Within DFT-r2SCAN, orthorhombic Cu$_2$ZnO$_2$ (#72) is found to have an atomic volume of 14.3 Å3/atom.
Within DFT-r2SCAN, monoclinic Ti$_2$CrSn$_4$ (#12) is found to have an atomic volume of 21.6 Å3/atom.
Within DFT-PBEsol, Ti15MnC13 (R3m, No. 160) is found to have an atomic volume of 10.8 Å3/atom.
tetragonal Pd$_8$Sb (#139) was studied in DFT-r2SCAN, where its atomic volume equals 15.4 Å3/atom.
Cu4MoO5 (P4212) was studied in DFT-r2SCAN, where its atomic volume equals 13.0 Å3/atom.
Within DFT-r2SCAN, triclinic TlYbZnCl$_7$ (#2) is found to have an atomic volume of 27.1 Å3/atom.
tetragonal HfVZn$_2$ (#129) was studied in DFT-r2SCAN, where its atomic volume equals 15.8 Å3/atom.
orthorhombic NbAu$_7$ (#47) was studied in DFT-r2SCAN, where its atomic volume equals 17.7 Å3/atom.
Within DFT-r2SCAN, orthorhombic Nb$_5$O$_7$ (#65) is found to have an atomic volume of 12.2 Å3/atom.
Within DFT-r2SCAN, orthorhombic BaTa$_5$Ni$_3$ (#57) is found to have an atomic volume of 19.7 Å3/atom.
Within r²SCAN+rVV10, monoclinic NiP$_2$Se$_7$ (#12) is found to have an atomic volume of 24.8 Å3/atom.
trigonal GaTiN$_2$ (#156) was studied in DFT-r2SCAN, where its atomic volume equals 10.4 Å3/atom.